Simulation summary

LDA gives Nb4N4S3O (P1) (remark: doubtful: the cell and its end members may not have kept one structure) a ΔH_mix relative to NbNO (P21/c) and NbNS (P21/c) of 80.39 meV atom⁻¹.